First-principles data

r2SCAN-D4/SMD//B3LYP-D4 predicts that the aqueous cleavage of the Ge-Ge bond of Ge(OGeH3)(GeH3)2-GeH3 (a cluster model of germanium under its native oxide) by OH⁻ (explicit solvation by 3 extra waters, 1 molar etchant, direct channel, not via an adduct) (remark: this method missed its lab check; a structure keeps a stray imaginary mode) has an intermediate free energy referenced to the free reactants (bond broken, entering group bonded to the centre, 25 °C) of 57.6 kJ/mol.
RPBE//rev-vdW-DF2 gives the reaction RuCl2(CO)3* → RuCl2(CO)2* + CO* on Ru(0001) precovered with 23.6 B per nm² (1.02 nm² cell) (remark: the layer has a lower arrangement that the search missed; the barrier may be too high, as the path starts above the reactants' lowest state; the saddle has no imaginary mode on a rigid slab; the search may have missed a lower arrangement of the layer; a lower path, on which other bonds change too, may exist) a transition-state energy relative to the gas-phase reactant of -0.30 eV and a transition-state energy relative to that on the clean surface, both referenced to the gas phase of 2.20 eV.
r2SCAN+rVV10 predicts that SiMe4 adsorbed on amorphous HfO2 with 6.7 F per nm² (intact molecule, surface coverage 0.84 nm^-2) (remark: not checked against measurements; one small patch, and a learned potential made the glass; the surface is metastable, as it has a lower form) has an adsorption energy E_ads (negative = exothermic) of -0.67 eV.
r²SCAN gives an extra Fe atom in amorphous Si3N4 (charge +3, mean over cells' lowest sites) (remark: a learned potential made the glass; charge or spin leaves the guest in some cells; the guest binds to a flaw of the glass in some cells) a Bader partial charge of iron of 1.52 e and a total spin moment M_tot of 4.5 Bohr magnetons.
r2SCAN+rVV10 predicts that a gain peak (mostly the O-H stretch of hydrogen-bonded OH bonded to two Zn) in the infrared difference spectrum (after less before, reacting groups only, field normal to the surface, 20 cm-1 line width) of the step O-H* + O-WF5* → (O)2WF4* + HF (earlier: WF6 binds at O-H and loses F as HF) on amorphous InGaZnO4 with 6.9 OH per nm² (1.2 nm² cell) (remark: such values missed their lab check in r2SCAN+rVV10; one small patch, and a learned potential made the glass; the product may have lower forms) has a harmonic wavenumber of 3620 cm⁻¹.
r²SCAN gives the (110) face of cubic AlN in F-43m (18.5 Å slab model cleaved across an interlayer gap of 1.54 Å, relaxed with (1×1) periodicity, each face ending in Al and N, Al atom 0.18 Å deeper than the atom nearest the vacuum) an outward relaxation relative to the bulk-terminated position of -0.19 angstrom, a magnitude of the lateral shift from the unrelaxed bulk position of 0.19 angstrom, a QTAIM atomic charge of 2.35 e and a minimum Al-N distance of 1.779 angstrom.
PBEsol ΔSCF on r2SCAN+rVV10 geometries predicts that a C atom (in C2H3O2; bonded to 2 O and C) of reacted acetic acid (split into C2H3O2 (on Zn) and H (on O)) on unfunctionalized (10-10) face of ZnO in the wurtzite structure (0.75 nm⁻² coverage) (remark: not checked against measurements; other products may be lower; less sure, as electrons probably drifted into a level that the hole pulls down) has a C 1s core-level shift (CLS) from the line of C with bonds to 2 O and to C in gas-phase AcOH of -1.71 eV.
r2SCAN with a full core hole gives an O atom (of a hydroxyl; neighbours Ga at 1.89 Å (which has 4 O), Ga at 1.94 Å (4 O); H at 0.968 Å; 0.97 Å from the defect) at interstitial H (charge +1; as a hydroxyl; nearest metals Ga at 2.5 Å, Ga at 2.6 Å, Ga at 3.1 Å, Ga at 3.4 Å and Ga at 3.5 Å) in amorphous Ga-Zn mixed oxide with a molar Ga-to-Zn ratio of 5:1 (remark: such values missed their lab check; a learned potential made the glass) an oxygen K-edge absorption threshold shift ΔE relative to the same atom in the absence of the defect of 3.08 eV and a ΔE_centroid (O K-edge XAS, relative to the same atom without the defect) of 1.19 eV.
r2SCAN+rVV10 predicts that a Ni(i) center in orthorhombic Sb2Se3 has a minimum Ni–Se interatomic distance in charge state +2 of 2.34 angstrom, a minimum Ni–Se interatomic distance in charge state +1 of 2.32 angstrom and a minimum Ni–Se interatomic distance in charge state 0 of 2.29 angstrom.
HSE06 on r2SCAN geometries gives an O atom (bonded to 1 In and 3 Zn at 1.96 to 2.17 Å) in a-In–Ga–Zn–O with cation ratio In:Ga:Zn = 1:1:4 (non-defective cell, melt-quench realization 6) (remark: such values missed their lab check; a learned potential made the glass; the sign means little, as η is near 1) a ¹⁷O quadrupole coupling C_Q (eQV_zz/h) of -2.56 MHz.
r²SCAN gives a Zn atom (bonded to 4 O; 2.71 Å from the defect) at interstitial H (charge -1; as H on metal; nearest metals Zn at 1.5 Å, Zn at 1.8 Å, Zn at 2.1 Å, Zn at 2.7 Å and Zn at 3.1 Å) in amorphous In-Zn mixed oxide with a molar In-to-Zn ratio of 1:3 (remark: such values missed their lab check; a learned potential made the glass; usually not the lowest form at this charge) a ⁶⁷Zn quadrupole coupling C_Q (eQV_zz/h) of -15.0 MHz and an EFG tensor asymmetry of 0.26.
HSE06 on r2SCAN geometries predicts that an O atom (bonded to 3 In at 2.08 to 2.15 Å) in amorphous In-Zn mixed oxide with a molar In-to-Zn ratio of 5:1 (non-defective cell, melt-quench realization 6) (remark: such values missed their lab check; a learned potential made the glass; the sign means little, as η is near 1) has a ¹⁷O quadrupole coupling C_Q (eQV_zz/h) of 2.88 MHz.
transition-state theory on HSE06-D3(BJ)//r2SCAN+rVV10 predicts that the reaction O-Ni(C5H5)* + H2O → O-Ni(OH)* + CpH (co-reactant's ligand exchange; following O-H* + NiCp2 → O-Ni(C5H5)* + CpH; the grafted Ni is bonded to one O of the surface) on hydroxylated α-cristobalite SiO2(101) with 4.9 single silanols per nm² (1.63 nm² surface cell) (remark: r2SCAN+rVV10 missed its lab check on barriers; a higher saddle may lie on the way; the products lie above the transition state) has a log k (base 10, s⁻¹) referenced to the adsorbed state, T = 300 °C of 2.6 and a log k (base 10, s⁻¹) referenced to the adsorbed state, T = 400 °C of 4.1.
optB86b-vdW on r2SCAN geometries gives Na diffusing by the vacancy mechanism in tetragonal Al3Ru2 in I4/mmm (Ru-site species + V_Ru pair, chemical-potential range cut off by elemental precipitation or spontaneous vacancies, stability against other compounds not imposed) (remark: the same calculation in r2SCAN missed its lab check; an upper bound; diffusion in real samples may be far faster) an activation energy of diffusion with equilibrium vacancies, Ru-rich of 4.90 eV and an activation energy of diffusion with equilibrium vacancies, Al-rich of 3.23 eV.
PBE0-D3(BJ) on r2SCAN+rVV10 geometries predicts that one H2O molecule in B-doped silica glass with B/Si = 4/15 (simulated as Si30B8O72) (lowest-energy site in one cell, centered 2.54 Å from the nearest atom of the pristine glass, shortest contact H–O 2.02 Å) (remark: not checked against measurements; the glass is a bond-switching model) has a solution energy (relative to the free gas, negative if bound) of -0.50 eV.
r2SCAN on r2SCAN+rVV10 geometries predicts that the reaction Si-O + HF → Si-F + H-O of one molecule with one Si-O bond in Na2Si2O5 with an amorphous structure (on average for 3 bonds taken as representative) (remark: the same calculation in r2SCAN+rVV10 missed its lab check on reaction energies; a learned potential made the glass; the search is unsure in glasses with a metal) has a ΔE_rxn (vs. free molecule + empty glass, negative = favourable) of -0.01 eV.
PBEsol ΔSCF on HSE06 geometries gives an added F atom (bonded to 1 Si at 1.60 Å; 0.5 Å into the amorphous SiO2 from the interface) at a Si dangling bond (backed by three Si, a centre of the Pb family) with added F (charge 0; 0.1 Å into the Si from the interface) in a stack of SiO2 on Si(110) (remark: atoms' shifts narrowly missed their lab check; one small model of the interface) a F 1s peak position in binding energy (zero at the Si VBM, one-point experimental calibration) of 684.96 eV.
DD-PBE0 on HSE06 geometries predicts that the Nb(Zr)–F(i) pair in monoclinic O2Zr (charge -1, spin 1/2, about C1 symmetry, nucleus: Nb with 7 O at 1.97 to 2.39 Å, part of the defect and with the most spin) (remark: not checked against measurements; the sign means little, as η is near 1) has a CQ(⁹³Nb) of -73.2 MHz.
r2SCAN+rVV10 predicts that the band of the Hf-Cl stretch of Cl bonded to Hf and W (one mode per cell) at the reacting site after the step HfCl4 → HfCl3* + Cl* on pristine W(110) (cell area 1.1 nm²) (remark: such values missed their lab check in r2SCAN+rVV10; the product may have lower forms) has a harmonic wavenumber of 304 cm⁻¹.
GGA-PBEsol gives Cu self-diffusion along the coincidence interface of Cu(111) with Ta-terminated trigonal Ta2N(0001) (matched at 13:9 surface cells, rotated by 13.9°, Ta2N strained by -1.2% and -1.2%) (remark: the same calculation in r2SCAN missed its lab check; an idealized interface) an Em of the Cu vacancy along [-101] of 1.18 eV, an Em of the Cu vacancy along [1-21] of 1.18 eV, a Cu self-interstitial migration energy along [-101] of 0.20 eV and a Cu self-interstitial migration energy along [1-21] of 0.20 eV.
GGA-PBEsol gives the band of the antisymmetric Si-N stretch of NH bonded to two Si (one mode per cell) at the reacting site after the step N-H* + Hf(NMe2)4 → N-Hf(NMe2)3* + HNMe2 on β-Si3N4(0001) with 6.0 NH2 and 6.0 NH per nm² (1.5 nm² cell) (remark: such values missed their lab check in r2SCAN+rVV10; the product may have lower forms) a harmonic wavenumber of 902 cm⁻¹.
HSE06 ΔSCF on r2SCAN geometries predicts that a Ga atom (with a share of the trapped electrons; neighbours O at 1.91, 1.93 and 1.94 Å; nearest metal Ga at 2.52 Å; 1.52 Å from the defect) at an O vacancy (charge 0; the missing O was bonded to 2 Ga and 1 Zn; nearest metals Ga at 1.5 Å, Ga at 1.6 Å, Zn at 2.7 Å, Ga at 3.0 Å and Ga at 3.5 Å) in a-In–Ga–Zn–O with cation ratio In:Ga:Zn = 1:4:1 (remark: not checked against measurements; a learned potential made the glass) has a Ga 2p chemical shift in binding energy, referenced to the average of all Ga sites in the defect-free film of -0.08 eV.
ωB97X-D3(BJ) gives gaseous Co(CO)2(NO)(PMe3)⁺ (doublet, cation of: dicarbonyl(nitrosyl)(trimethylphosphine)cobalt) a C–Co–P angle of 95 deg and a N–Co–P angle of 93 deg.
HSE06 ΔSCF gives a Ga atom (bonded to 1 H at 1.66 Å and 3 N at 1.92 to 1.94 Å; bonded to the added H; 0.9 Å into the GaN from the interface at the Ga face (0001) of GaN) at an O vacancy with added 2 H (charge +2; 0.9 Å into the amorphous Al2O3 from the interface at the Ga face (0001) of GaN) in a stack of Al2O3/GaN(0001) (remark: atoms' shifts narrowly missed their lab check; one small model of the interface; the glass has partly ordered) a Ga 2p core-level shift relative to the mean binding energy inside defect-free GaN of 0.83 eV.
r²SCAN gives an excess Nb atom in non-crystalline W36Si14N50 (atom relaxed after insertion at the largest voids, unweighted mean over sites) (remark: a learned potential made the glass) an atoms-in-molecules (AIM) charge on Nb in its relaxed site of 1.81 e, a Nb Bader volume at the local minimum of 13.1 Å3, a magnetic moment of Nb at rest of 0 Bohr magnetons and a relaxed NN distance around Nb of 2.04 angstrom.
ωB97M-V//ωB97X-D3(BJ) predicts that the ligand-exchange reaction SiH2(CH3)2 + SiH4 → SiH3CH3 + SiH3CH3 in the gas phase (remark: not checked against measurements) has a ΔH_rxn at 298 K of 2.6 kJ/mol, a Gibbs free energy change for the reaction at 100 °C and 1 bar of -0.8 kJ/mol, a Gibbs free energy change for the reaction at 200 °C and 1 bar of -1.8 kJ/mol, a Gibbs free energy change for the reaction at 300 °C and 1 bar of -2.7 kJ/mol and a Gibbs free energy change for the reaction at 400 °C and 1 bar of -3.6 kJ/mol.
optB88-vdW//rev-vdW-DF2 gives the reaction Ni(CH2CHCH2)(Cp)* + O* → Ni(CH2CHCH2)* + cyclo[CH(O)CHCHCHCH]* on Ni(111) (remark: the same calculation in rev-vdW-DF2 missed its lab check; the path may rise further; a lower minimum lies just before the saddle; only an estimate, as no saddle converged) a transition-state energy relative to the separately adsorbed reactants of 0.33 eV.
HSE06 ΔSCF on r2SCAN+rVV10 geometries gives an N atom (in C4H12NSi; bonded to 2 C and Si) of the adsorbed product of the step Ge-H* + SiH2(NEt2)2 → Ge-SiH2(NEt2)* + HNEt2 on Ge(100)-(2×1), with one H on each dimer atom (coverage 0.78 per nm²) (remark: its lab check passed, but had no case like this; the product may have lower forms) a BE(N 1s) relative to E_vac of the surface prior to adsorption (single-line experimental calibration) of 402.81 eV.
r2SCAN-D4/SMD//B3LYP-D4 predicts that HCl attack on an Al(OH)2(H2O)-PH2 cluster representing AlP with Al–P bond rupture in aqueous medium (route starting with metal binding of the new group, in 1 M pre-associated etchant with 3 extra explicit solvent waters) (remark: this method missed its lab check; the metal has fewer neighbors than in many solids, so may react far more easily than its film; the metal may hold too few waters; ωB97M-V's barriers on metals are below measured ones) has a Gibbs energy of activation at 25 °C taken as the largest increase from the reactants or any preceding minimum of 28.6 kJ/mol and a log10(k_Eyring/s⁻¹) per bond at 25 °C with 1 mol/L pre-associated etchant of 7.8.
DD-PBE0 on HSE06 geometries predicts that the Zn(Sn)–H(i) pair in rutile O2Sn (charge 0, spin 1/2, about C1 symmetry, nucleus: Sn with 6 O at 2.01 to 2.15 Å, 2.15 Å from the atom with the most spin) has a net unpaired spin inside the atomic Voronoi polyhedron of -0.006 electrons.
r2SCAN-D4//ωB97X-D3(BJ) predicts that the gas-phase dissociative electron attachment e⁻ + Cr(CO)5(CNMe) → Cr(CO)4(CNMe)⁻ + CO (CNMe: methyl isocyanide) (remark: not checked against measurements; the double hybrid and the other functionals disagree) has a 0 K thermochemical threshold energy of -0.01 eV.
r²SCAN gives the N(O)–Zn(Cu) pair in cuprite (Cu2O) (charge 0, C3v symmetry, local vibrational mode: the highest of 2, mainly a stretch of Zn-N) (remark: its lab check passed, but had no case like this) a harmonic wavenumber of 706 cm⁻¹ and a ν̃_harm (¹⁴N → ¹⁵N at the defect's N) of 691 cm⁻¹.